## ordered Hf$_{0.75}$Zr$_{0.25}$O$_2$ (P-42m, no. 111), neutral O vacancy (4-fold site), 24-atom simulation cell, with respect to the elemental phases
GGA-PBEsol results
formation energy: 6.17 eV

## Ni$_5$Pt$_4$ (I4/mmm, no. 139)
MS-B86bl results
calculated band gap: 0.00 eV

## MgHg$_2$Te$_3$ (100) (Cmc2$_1$, no. 36), t$_{film}$ = 20.6 Å
r²SCAN results
EA: 4.33 eV

## LiO$_2$Cl (P4$_2$/ncm, no. 138)
r2SCAN+D3(BJ) results
electron effective mass: 1.10 m_e

## W$_6$Mo (Fmmm, no. 69)
PET-OMat-S (machine-learned potential) results
shear modulus (VRH average): 138.0 GPa
VRH Young's modulus: 356.7 GPa
isotropic Poisson ratio (VRH): 0.292

## Li$_2$AgMnCl$_6$ (P1, no. 1), Se at the Cl position (site 5 of 6), with 16.7% selenium
PBEsol+DMFT results
maximum dynamically screened moment of a d shell in the paramagnetic state: 4.282 Bohr magnetons
maximum equal-time d-shell moment: 4.369 Bohr magnetons

## Ti5Si3 (P63/mcm), Cu substituting for Si, 16.7% Cu
r2SCAN-L results
N(E) within ~0.4 eV of E$_F$: 0.821 states/eV per atom

## Co2AlSi2 (P-3m1), Na substituting for Si, 16.7% Na
DFT-LDA results
N(E) within ~0.4 eV of E$_F$: 0.567 states/eV per atom

## ilmenite-type calcium stannate, Lu at the Ca position, with 12.5% lutetium
r²SCAN results
lattice parameter along the a axis: 5.537 Å
cell parameter along the c axis: 15.17 Å
average bond length at the dopant site (6 nearest neighbors): 2.267 Å
change in cell volume per atom: 0.402 %

## AlSnO$_3$ (11-20) (P-31m, no. 162), t$_{film}$ = 7.5 Å
HISS results
remark: doubtful: a missing or small moment may come from starting with too little spin, or none
calculated band gap: 0.00 eV

## BaSrPdAg (F-43m, no. 216)
PET-OMAD-S (machine-learned potential) results
polycrystalline longitudinal sound velocity: 2.900 km s⁻¹
polycrystalline transverse sound velocity: 1.504 km s⁻¹
Debye temperature from elastic constants: 164.9 K

## RbMgRhCl$_6$ (P312, no. 149)
TM results
remark: doubtful
m$_h$* (harmonic average over directions): 5.108 m_e